HSE06 run on cubic NdCu3Ru4O12 (space group Im-3, cubic) (remark: 4f moments left out) finished: highest Ru on-site moment magnitude within atom-centered spheres = 1.08 μ_B, highest Cu on-site moment magnitude within atom-centered spheres = 0.68 μ_B
r²SCAN+rVV10 run on rhombohedral CsPaI6 (space group R-3m, rhombohedral) finished: energy above the hull (EAH) = 0.0 meV/atom, cohesive energy (E_coh) = 3.31 eV per atom, D_calc = 4.93 g cm⁻³, energy of formation including the spin-orbit interaction = -1.268 eV per atom
r²SCAN+U+rVV10 run on RbZnMnCl5 (space group C2/c) finished: mh at 2° to [001] = 2.4 m0, hole effective mass at 2° from the normal to the bc plane = 35 m0, m*h,b = 43 m0
r2SCAN run on Rb2KWO3F3 (space group Fmm2) finished: energy offset between the first and second valence bands = 0.29 eV
r2SCAN run on orthorhombic Sc2MgZn5 (space group Amm2, orthorhombic) finished: Sc 3d projected DOS at the Fermi level (states/eV per Sc atom) = 1.08, Zn 3d projected DOS at the Fermi level (states/eV per Zn atom) = 0.010
r2SCAN run on Sc4RhAu3 (space group Pmmm) finished: real part of the dielectric constant at a wavelength of 633 nm = -3.2, imaginary relative permittivity (2nk) at 633 nm = 6.2
r2SCAN run on tetragonal AcZnPa2N5 (space group I4/mcm, tetragonal) finished: average Bader volume of Zn = 10.4 Å³, average Bader volume of Ac = 20.9 Å³, average Bader volume of Pa = 15.8 Å³, average Bader volume of N = 12.8 Å³
r2SCAN run on Li2CdP4O12 (space group Pnma) finished: energy above the hull (EAH) = 4 meV/atom, cohesive energy (E_coh) = 5.05 eV per atom, D_calc = 3.23 g cm⁻³
r2SCAN run on monoclinic Ti2Mo2C3 (space group C2/m, monoclinic) finished: volume-specific absorption cross-section σ_abs/V of a small sphere in H₂O (400–700 nm) = 12 μm²/μm³, volume-specific absorption cross-section σ_abs/V of a small sphere in H₂O (700–1350 nm) = 4.4 μm²/μm³
r²SCAN + spin-orbit coupling run on cubic CoNiCuAl (space group F-43m, cubic) finished: m_orb(Co) for M ∥ [1 −1 1] = 0.055 μ_B, m_orb(Ni) for M ∥ [1 −1 1] = -0.002 μ_B, m_orb(Co) for M ∥ [110] = 0.053 μ_B, m_orb(Ni) for M ∥ [110] = 0.006 μ_B
r2SCAN run on triclinic Sr2CuF8 (space group P-1, triclinic) finished: m*_DOS (electrons) = 12 m0, conduction band effective density of states Nc at room temperature = 1.1e+21 cm⁻³, energy offset of the next same-spin conduction band = 0.10 eV, separation between Ec↑ and Ec↓ = 0.02 eV, valence-band hole effective mass = 3.9 m0, hole DOS effective mass = 7.5 m0
r2SCAN run on trigonal Rb3KTl2H6 (space group P-3m1, trigonal) finished: m*_DOS (electrons) = 0.64 m0, conduction band effective density of states Nc at room temperature = 1.3e+19 cm⁻³, E_CB2 − E_CB1 = 1.13 eV, valence-band hole effective mass = 0.75 m0, hole DOS effective mass = 0.86 m0, effective density of states in the valence band at room temperature = 2e+19 cm⁻³